Calculated properties

crystal & space group & functional & result \\
\hline
LT-PtTiGe & - & DFT (PBEsol) & shear modulus (Hill average) 64.53 GPa; Young's modulus (Hill average) 171.7 GPa; elastic constant C11 224.7 GPa; elastic constant C12 140.1 GPa; elastic constant C44 85.61 GPa; Poisson's ratio (Hill average) 0.330 \\
InGa5As6 & P31m & GFN1-xTB (tight binding) & shear modulus (Hill average) 26.23 GPa; Young's modulus (Hill average) 68.64 GPa; highest zone-centre vibration of the computed cell 241.9 cm⁻¹; energy of mixing from InAs and GaAs in the P63mc structure -111.1 meV/atom; Poisson's ratio (Hill average) 0.308; Vickers hardness (empirical estimate) 3.961 GPa \\
CdBeGe$_2$P$_4$ & #82 & MACE-MPA-0 (machine-learned potential) & shear modulus (Hill average) 27.55 GPa; Young's modulus (Hill average) 72.73 GPa; elastic constant C11 90.84 GPa; elastic constant C12 51.69 GPa; elastic constant C13 56.71 GPa; elastic constant C33 94.99 GPa \\
GaIn$_2$Ru$_6$Hf$_3$ & #71 & MACE-MPA-0 (machine-learned potential) & shear modulus (Hill average) 95.99 GPa; Young's modulus (Hill average) 246.7 GPa; highest zone-centre vibration of the computed cell 216.2 cm⁻¹; energy of mixing from HfRu2In and HfRu2Ga in the Fm-3m structure 10.13 meV/atom; Poisson's ratio (Hill average) 0.285; longitudinal speed of sound in a polycrystal 5.115 km/s \\
Zn$_2$CuY$_3$ & #123 & MACE-MPA-0 (machine-learned potential) & shear modulus (Hill average) 32.41 GPa; Young's modulus (Hill average) 82.72 GPa; elastic constant C11 95.00 GPa; elastic constant C12 47.64 GPa; elastic constant C13 46.47 GPa; elastic constant C33 84.31 GPa \\
ZnMg$_4$Se$_5$ & #160 & PET-MAD-S 1.6 (machine-learned potential) & shear modulus (Hill average) 19.03 GPa; Young's modulus (Hill average) 50.54 GPa; elastic constant C11 79.56 GPa; elastic constant C12 35.19 GPa; elastic constant C13 30.42 GPa; elastic constant C33 88.45 GPa \\
La$_3$Ag$_5$MgCa$_3$ & #44 & PET-OMAD-S (machine-learned potential) & shear modulus (Hill average) 17.87 GPa; Young's modulus (Hill average) 47.27 GPa; highest zone-centre vibration of the computed cell 207.5 cm⁻¹; energy of mixing from CaMg2La and CaAg2La in the Fm-3m structure 4.519 meV/atom; Poisson's ratio (Hill average) 0.322; longitudinal speed of sound in a polycrystal 3.436 km/s \\
Al$_3$Co & #194 & PET-OMat-S (machine-learned potential) & shear modulus (Hill average) 54.30 GPa; Young's modulus (Hill average) 142.2 GPa; elastic constant C11 207.7 GPa; elastic constant C12 134.0 GPa; elastic constant C13 48.86 GPa; elastic constant C33 242.1 GPa \\
Cd5HgSe4Te2 & P3m1 & Stillinger-Weber (force field) & shear modulus (Hill average) 23.95 GPa; Young's modulus (Hill average) 61.68 GPa; elastic constant C11 80.84 GPa; elastic constant C12 33.12 GPa; elastic constant C13 30.20 GPa; elastic constant C33 87.35 GPa \\
Bi$_3$O$_4$Br & #123 & DFT-LDA & shear modulus (Hill average) 38.70 GPa; Young's modulus (Hill average) 99.23 GPa; elastic constant C11 160.1 GPa; elastic constant C12 92.00 GPa; elastic constant C13 38.97 GPa \\
Ag$_2$Cs$_3$I & #123 & rev-vdW-DF2 & shear modulus (Hill average) 7.19 GPa; Young's modulus (Hill average) 17.49 GPa; elastic constant C11 19.84 GPa; elastic constant C12 5.80 GPa; elastic constant C13 5.65 GPa \\
Sn$_2$NbHf$_3$ & #38 & MACE-MPA-0 (machine-learned potential) & shear modulus (Hill average) 36.59 GPa; Young's modulus (Hill average) 99.61 GPa; highest zone-centre vibration of the computed cell 133.3 cm⁻¹; energy of mixing from Nb2Sn and Hf2Sn in the I4/mmm structure -7.524 meV/atom; Poisson's ratio (Hill average) 0.361; longitudinal speed of sound in a polycrystal 3.837 km/s \\
SnAg$_2$MgSe$_4$ & #121 & DFT (PBEsol) & shear modulus (Hill average) 12.72 GPa; Young's modulus (Hill average) 35.27 GPa; elastic constant C11 59.97 GPa; elastic constant C12 47.67 GPa; elastic constant C13 46.36 GPa; elastic constant C33 63.84 GPa \\
Zn$_4$CdTe$_5$ & #160 & Stillinger-Weber (force field) & shear modulus (Hill average) 20.41 GPa; Young's modulus (Hill average) 53.93 GPa; elastic constant C11 82.66 GPa; elastic constant C12 38.21 GPa; elastic constant C13 33.39 GPa; elastic constant C33 77.48 GPa \\
MgSbS & Pmn21 & MACE-MPA-0 (machine-learned potential) & shear modulus (Hill average) 14.91 GPa; Young's modulus (Hill average) 40.60 GPa; Poisson's ratio (Hill average) 0.362; longitudinal speed of sound in a polycrystal 4.024 km/s; transverse speed of sound in a polycrystal 1.872 km/s; elastic Debye temperature 220.1 K \\
GaBP2 & P3m1 & DFT (PBEsol) & shear modulus (Hill average) 81.76 GPa; Young's modulus (Hill average) 197.1 GPa; elastic constant C11 218.0 GPa; elastic constant C12 51.93 GPa; elastic constant C13 40.64 GPa \\